First-principles data

Within vdW-DF2, SiMe2Cl2 adsorbed on bare CoSi2(111), ending in a Si-Co-Si trilayer (associative (non-dissociative) adsorption at 0.91 nm⁻²) (remark: not checked against measurements; at best metastable, as a reacted form is lower in r2SCAN+rVV10) is found to have an E$_{ad}$ (negative values indicate attraction to the surface) of -0.39 eV.
ZrCp(NMe2)3 adsorbed on dried amorphous SiO2, with strained, exposed Si and 1.4 free OH per nm² (associative (non-dissociative) adsorption at 0.69 nm⁻²) was studied in ωB97M-V//r2SCAN+rVV10 (remark: the same calculation in r2SCAN+rVV10 missed its lab check; partly dissociated, with a bond stretched by over 18%; one small patch, and a learned potential made the glass; the surface is metastable, as it has a lower form; at best metastable, as a reacted form is lower in r2SCAN+rVV10), where its E$_{ad}$ (negative values indicate attraction to the surface) equals -3.65 eV.
Al(CH$_2$CHCH$_2$)Cl$_2$ adsorbed on IrAl(110) exposing both Al and Ir atoms was studied in rev-vdW-DF2 (remark: this method missed its lab check), where its adsorption energy, with more negative values meaning stronger binding equals -2.89 eV and its formation energy w.r.t. Al(s) + CH$_4$(g) + HCl(g) + H$_2$(g) equals -1.64 eV.
WF$_6$ on chlorinated m-HfO$_2$(-111) with 2.3 on-top and 6.9 bridge-bonded Cl per nm² (associative (non-dissociative) adsorption at 0.76 nm⁻²) was studied in RPBE-D3//r2SCAN+rVV10 (remark: not checked against measurements), where its E$_{ad}$ (negative values indicate attraction to the surface) equals -0.30 eV.
Within ωB97M-V//r2SCAN+rVV10, H2O adsorbed on Si(111), with one Cl on each top Si atom (coverage 0.87 per nm², intact) (remark: not checked against measurements) is found to have an E$_{ad}$ (negative values indicate attraction to the surface) of -0.13 eV.
the SiH$_3$CH$_3$/W(110) adsorption system was studied in optB88-vdW//rev-vdW-DF2 (remark: the same calculation in rev-vdW-DF2 missed its lab check), where its adsorption energy, with more negative values meaning stronger binding equals -2.62 eV and its ΔE$_f$ (vs. CH$_4$(g), SiH$_4$(g), H$_2$(g)) equals -2.37 eV.
Within r2SCAN+rVV10//rev-vdW-DF2, the CH$_3$CH$_2$CHCH$_2$/Ir(111) adsorption system (remark: the same calculation in rev-vdW-DF2 missed its lab check) is found to have an adsorption energy, with more negative values meaning stronger binding of -1.67 eV and a formation energy with CH$_4$(g) and H$_2$(g) as reference states of 2.22 eV.
CoCp(CO)2 adsorbed on AlN(0001), with NH2 on three in four of the top Al atoms and NH3 on the rest (associative (non-dissociative) adsorption at 1.00 nm⁻²) was studied in HSE06-D3//r2SCAN+rVV10 (remark: not checked against measurements; the slab has an unscreened polarization field), where its E$_{ad}$ (negative values indicate attraction to the surface) equals -0.60 eV.